Calculated properties

| Crystal | Space group | Theory | Remark | Result |
|---|---|---|---|---|
| AgICl2 | Ibam | r2SCAN+D4 | - | energy of formation -0.4 eV/atom |
| monoclinic NaZnNb$_{3}$O$_{9}$ | No. 9 | HSE06 | - | theoretical least direct gap 3.85 eV |
| cubic CaCd$_{3}$O$_{4}$ | No. 221 | r2SCAN | - | least direct gap in r2SCAN, from whose bands the model starts 1.57 eV |
| tetragonal La$_{4}$Ac$_{2}$O$_{6}$Te$_{3}$ | No. 139 | r2SCAN | - | density 7.10 g/cm³; energy above competing phases 4 meV/atom; cohesive energy 6.40 eV/atom |
| BaGa2Te4 | Cccm | r2SCAN+rVV10 | without LO-TO splitting | top optical phonon 237 cm-1 |
| trigonal Sn$_{5}$Sb$_{4}$Te$_{3}$ | No. 164 | r2SCAN+rVV10 | - | share of sunlight that a flat surface absorbs 19 %; plasmonic quality −ε1/ε2 at 633 nm 1.07; reflectance at 633 nm 79 %; transmittance of daylight through a film 10 nm thick 16 %; contrast of the reflectance between polarisations at 633 nm 4 points; mean ε2 of the transitions between bands from 800 to 2500 nm 91.4 |
| monoclinic TlBa$_{2}$BiS$_{4}$ | No. 8 | r2SCAN+rVV10 | - | energy of formation -1.5 eV/atom |
| AlSiS4 | C2/m | r2SCAN | - | theoretical band gap 2.0 eV |